First-principles data

amorphous 10:1:1 indium-gallium-zinc oxide, 6 Ga atoms, defect-free, quenched sample 7
functional: r2SCAN with semicore states
remark: such values missed their lab check; a learned potential made the glass
mean size of the quadrupole coupling C_Q of ⁷¹Ga (over all): 15.9 MHz
mean size of the quadrupole coupling C_Q of ⁷¹Ga (over the 4 bonded to 4 O): 14.4 MHz

amorphous 2:3:1 indium-gallium-zinc oxide, 36 Ga atoms, defect-free, quenched sample 8
functional: LAK on r2SCAN geometries
remark: such values missed their lab check; a learned potential made the glass
mean size of the quadrupole coupling C_Q of ⁷¹Ga (over all): 16.9 MHz
mean size of the quadrupole coupling C_Q of ⁷¹Ga (over the 20 bonded to 4 O): 16.9 MHz
mean size of the quadrupole coupling C_Q of ⁷¹Ga (over the 16 bonded to 5 O): 16.9 MHz

amorphous 3:2:1 indium-gallium-zinc oxide, 24 Ga atoms, defect-free, quenched sample 6
functional: r2SCAN with semicore states
remark: such values missed their lab check; a learned potential made the glass
mean size of the quadrupole coupling C_Q of ⁷¹Ga (over all): 17.4 MHz
mean size of the quadrupole coupling C_Q of ⁷¹Ga (over the 18 bonded to 4 O): 17.4 MHz
mean size of the quadrupole coupling C_Q of ⁷¹Ga (over the 5 bonded to 5 O): 15.4 MHz

amorphous Ga-Zn mixed oxide with a molar Ga-to-Zn ratio of 1:2, 24 Ga atoms, defect-free, quenched sample 4
functional: r2SCAN with semicore states
remark: such values missed their lab check; a learned potential made the glass
mean size of the quadrupole coupling C_Q of ⁷¹Ga (over all): 15.7 MHz
mean size of the quadrupole coupling C_Q of ⁷¹Ga (over the 19 bonded to 4 O): 16.3 MHz
mean size of the quadrupole coupling C_Q of ⁷¹Ga (over the 5 bonded to 5 O): 13.6 MHz